Simulation summary

Calculations on BaSbSe<sub>2</sub>F (#14) with HSE12+SOC yield a computed energy band gap of 1.99 eV.
With DFT (LDA), we obtain for In incorporated on the Ge sublattice (site 1 of 6) in ordered Sn<sub>0.2</sub>Ge<sub>0.6</sub>Si<sub>0.2</sub> (#8) (on 1 of 18 sublattice sites) (remark: doubtful: it includes the strain energy of another functional's geometry) a substitutional energy of 0.49 eV.
Calculations on a neutral In-on-Se antisite defect (3-fold site) in YInSe<sub>2</sub> (#160) (calculated in a cell of 28 atoms) with DFT (LDA) (remark: doubtful: the moment doesn't fit the electron count, so bands are partly filled on this k-mesh) yield a total spin magnetic moment of the cell of 0.508 μ_B and a max. atomic spin moment m<sub>s</sub> of 0.101 μ_B.
With DFT-PBEsol, we obtain for RhAu<sub>8</sub> (#139) a density of electronic states g(E) within roughly 0.2 eV on either side of the Fermi level of 0.507 states/eV per atom.
With DFT-PBEsol, we obtain for Br substituting for I (site 2 of 2) in a sheet of Bi2SSeI2 (1 in 12) (remark: doubtful) a CBM depth below vacuum of 4.48 eV.
Calculations on a neutral Yb-on-Cd antisite defect (6-fold site) in MgZn2-type YbCd<sub>2</sub> (36-atom supercell, Yb-rich conditions) with DFT (r2SCAN) yield a ΔE<sub>f</sub> of 0.38 eV.
Calculations on the (0 0 1) surface of NiCu (#12) (4.2-Å-thick slab) with DFT (r2SCAN) yield a vacuum work function of 4.53 eV.
Calculations on GeAs<sub>5</sub> (#12) with DFT (r2SCAN) (remark: doubtful: the cell and its end members may not have kept one structure) yield a ΔH<sub>mix</sub> from the R-3m end members Ge and As of -22.72 meV per atom.
Calculations on a neutral native Zn interstitial in Zr<sub>8</sub>ZnN<sub>4</sub> (#2) (calculated in a cell of 26 atoms) with r2SCAN+D3(BJ)-ATM yield a density of electronic states g(E) within roughly 0.4 eV on either side of the Fermi level of 0.447 states/eV per atom.
Calculations on the (001) surface of MnAsSe (P21/c) (5.3 Å film) with DFT (LDA) yield a density of electronic states g(E) within roughly 0.2 eV on either side of the Fermi level of 0.668 states/eV per atom, a spin polarization around the Fermi energy of 5.02 % and a max. atomic spin moment m<sub>s</sub> of 2.039 μ_B.
With DFT-PBEsol, we obtain for Gd incorporated on the Ti sublattice in K2NiF4-type strontium orthotitanate (on 1 of 5 sublattice sites) a substitutional energy of 3.53 eV.
Calculations on a sheet of Sr2FeO3Br (P4/nmm) (1 layer) with r2SCAN+D3(BJ) yield a cleavage energy E<sub>cl</sub> of 0.33 J m⁻².